Calculated properties

Compound & Symmetry & Case & Theory & Remark & Result \\
\hline
Cu$_2$SiSe$_3$ & Cmc2$_1$ & - & r²SCAN+SOC & The undoped crystal's own electrons and holes change the coefficient by 10 μV/K or more up to 10¹⁸ per cm³ at 900 K, and the second set's often at heavier doping and lower temperature too. Those values hang on the gap, and on giving electrons and holes the same relaxation time. r2SCAN usually makes a gap too narrow. HSE06 gives these bands a gap of 1.68 eV & intrinsic carrier concentration n$_i$ at T = 600 K 6.9e+15 cm^-3; intrinsic carrier concentration n$_i$ at T = 900 K 4.1e+17 cm^-3 \\
BaSrHf2O6 & I-42m & electrons & HSE06+SOC & - & S at carrier concentration 1e+18 cm⁻³ and T = 300 K -476 μV K⁻¹; S at carrier concentration 1e+19 cm⁻³ and T = 300 K -284 μV K⁻¹; S at carrier concentration 1e+20 cm⁻³ and T = 300 K -127 μV K⁻¹; S at carrier concentration 1e+21 cm⁻³ and T = 300 K -43 μV K⁻¹ \\
Ca2NiTeO6 & P21/c & at 600 K & r²SCAN+U & - & heat-carrier mean free path (median) 14 nm; median heat-carrier speed 3.5 km s⁻¹; median relaxation time of heat-carrying phonons 3.3 ps \\
lead oxide (Pb$_2$O$_3$) & P2$_1$/c & hole-type charge carriers & HSE06+SOC & - & S at carrier concentration 1e+18 cm⁻³ and T = 900 K 758 μV K⁻¹; S at carrier concentration 1e+19 cm⁻³ and T = 900 K 560 μV K⁻¹; S at carrier concentration 1e+20 cm⁻³ and T = 900 K 362 μV K⁻¹; S at carrier concentration 1e+21 cm⁻³ and T = 900 K 167 μV K⁻¹ \\
Ge$_3$As$_4$ & P$\bar{4}$3m & - & r2SCAN meta-GGA & - & electron Fröhlich parameter α$_e$ 0.047; conduction-band polaron binding energy 1.4 meV; conduction-band polaron mass 0.30 mₑ; hole Fröhlich coupling constant 0.055; polaron binding energy for holes 1.6 meV; polaron-renormalised hole mass 0.34 mₑ \\
silver tungsten sulfide (Ag$_2$WS$_4$) & P$\bar{4}$2m & - & r²SCAN+rVV10 and r²SCAN & - & centre wavenumber of the strongest Raman band 226 cm-1; area % of the strongest Raman peak 33; Raman efficiency dS/dΩ of the most intense line 1500 ×10⁻⁹ per cm per sr; Raman scattering efficiency dS/dΩ summed over all modes 4500 ×10⁻⁹ per cm per sr; average electronic contribution to the dielectric constant 4.98 \\
zinc manganese indium oxide (ZnMnIn$_2$O$_6$) & R3 & - & HSE06 hybrid DFT & - & optical dielectric constant 5.11; RI 2.26; birefringence Δn 0.064; optical reflectivity at photon energies below E$_g$ 0.150; high-frequency polarizability α$_∞$ 15.3 Å³ per formula unit \\
KMoSbO5 & P21/c & - & r2SCAN meta-GGA & - & vibrational Helmholtz energy A$_{vib}$ at 50 K 61 meV per atom; vibrational Helmholtz energy A$_{vib}$ at 100 K 58 meV per atom; vibrational Helmholtz energy A$_{vib}$ at 200 K 43 meV per atom; vibrational Helmholtz energy A$_{vib}$ at 298 K 20 meV per atom; vibrational Helmholtz energy A$_{vib}$ at 600 K -87 meV per atom; vibrational Helmholtz energy A$_{vib}$ at 1000 K -285 meV per atom \\